When Rb₂Ce₂HfS₆ [C2/m] is calculated with r2SCAN+rVV10, the conduction-band density-of-states effective mass is 0.82 m₀, the effective conduction band density of states (300 K) is 1.9e+19 cm^-3, the spacing of the two lowest conduction bands in the spin channel of the CBM is 0.19 eV, the exchange splitting between the conduction band minima of the two spin channels is 0.13 eV, the hole effective mass is 44 m₀ and the density-of-states mass m_d* for holes is 13 m₀. We ran r2SCAN meta-GGA on Y2Si2O7 [Pnma] and found that its conduction-band density-of-states effective mass is 0.49 m₀, its effective conduction band density of states (300 K) is 8.5e+18 cm^-3, its E_CB2 − E_CB1 is 0.46 eV, its hole effective mass is 4.8 m₀, its density-of-states mass m_d* for holes is 6.8 m₀ and its effective density of states at the valence band edge at 300 K is 4.4e+20 cm^-3. When C₄H₄ON₂S [P1̄] is calculated with r2SCAN+rVV10, the conduction-band density-of-states effective mass is 2.9 m₀, the effective conduction band density of states (300 K) is 1.2e+20 cm^-3, the E_CB2 − E_CB1 is 0.08 eV, the hole effective mass is 4.7 m₀, the density-of-states mass m_d* for holes is 7.2 m₀ and the effective density of states at the valence band edge at 300 K is 4.9e+20 cm^-3. When La₃AmZr₄O₁₄ [R3̄m] is calculated with r2SCAN meta-GGA, the conduction-band density-of-states effective mass is 8.3 m₀, the effective conduction band density of states (300 K) is 6e+20 cm^-3, the spacing of the two lowest conduction bands in the spin channel of the CBM is 1.56 eV, the exchange splitting between the conduction band minima of the two spin channels is 1.63 eV, the hole effective mass is 19 m₀ and the density-of-states mass m_d* for holes is 13 m₀. When C12H18O2 [P-1] is calculated with r2SCAN+rVV10, the conduction-band density-of-states effective mass is 8.1 m₀, the effective conduction band density of states (300 K) is 5.8e+20 cm^-3, the E_CB2 − E_CB1 is 0.00 eV, the hole effective mass is 9.4 m₀, the density-of-states mass m_d* for holes is 11 m₀ and the effective density of states at the valence band edge at 300 K is 9.1e+20 cm^-3. We ran r2SCAN meta-GGA on RbCuO [I4/mmm] and found that its conduction-band density-of-states effective mass is 0.68 m₀, its effective conduction band density of states (300 K) is 1.4e+19 cm^-3, its E_CB2 − E_CB1 is 0.58 eV, its hole effective mass is 8.2 m₀, its density-of-states mass m_d* for holes is 13 m₀ and its effective density of states at the valence band edge at 300 K is 1.2e+21 cm^-3. When Sr₂CdZnO₂S₂ [P3m1] is calculated with r2SCAN meta-GGA, the conduction-band density-of-states effective mass is 0.28 m₀, the effective conduction band density of states (300 K) is 3.8e+18 cm^-3, the E_CB2 − E_CB1 is 0.64 eV, the hole effective mass is 1.3 m₀, the density-of-states mass m_d* for holes is 2.5 m₀ and the effective density of states at the valence band edge at 300 K is 9.8e+19 cm^-3. We ran r2SCAN+rVV10 on AlNb₄Te₈ [R3m] and found that its conduction-band density-of-states effective mass is 1.6 m₀, its effective conduction band density of states (300 K) is 5.1e+19 cm^-3, its spacing of the two lowest conduction bands in the spin channel of the CBM is 0.23 eV, its exchange splitting between the conduction band minima of the two spin channels is 0.16 eV, its hole effective mass is 3.6 m₀ and its density-of-states mass m_d* for holes is 4.5 m₀. When SrCa₂CrF₈ [Pmmm] is calculated with r2SCAN+U, the conduction-band density-of-states effective mass is 20 m₀, the effective conduction band density of states (300 K) is 2.2e+21 cm^-3, the spacing of the two lowest conduction bands in the spin channel of the CBM is 1.28 eV, the density-of-states mass m_d* for holes is 26 m₀, the effective density of states at the valence band edge at 300 K is 3.3e+21 cm^-3 and the ΔE to next VB (same spin) is 0.50 eV. When TeAt₃ [C2/m] is calculated with r2SCAN+rVV10, the conduction-band density-of-states effective mass is 0.90 m₀, the effective conduction band density of states (300 K) is 2.1e+19 cm^-3, the E_CB2 − E_CB1 is 0.24 eV, the hole effective mass is 0.65 m₀, the density-of-states mass m_d* for holes is 0.96 m₀ and the effective density of states at the valence band edge at 300 K is 2.4e+19 cm^-3. We ran r2SCAN+U on PbMn(PO₄)₂ [C2/m] and found that its conduction-band density-of-states effective mass is 7.3 m₀, its effective conduction band density of states (300 K) is 4.9e+20 cm^-3, its spacing of the two lowest conduction bands in the spin channel of the CBM is 0.22 eV, its hole effective mass is 2.8 m₀, its density-of-states mass m_d* for holes is 4.6 m₀ and its effective density of states at the valence band edge at 300 K is 2.4e+20 cm^-3. When Ge3Si13 [P1] is calculated with r2SCAN meta-GGA, the conduction-band density-of-states effective mass is 1.1 m₀, the effective conduction band density of states (300 K) is 2.8e+19 cm^-3, the E_CB2 − E_CB1 is 0.10 eV, the hole effective mass is 0.33 m₀, the density-of-states mass m_d* for holes is 0.92 m₀ and the effective density of states at the valence band edge at 300 K is 2.2e+19 cm^-3.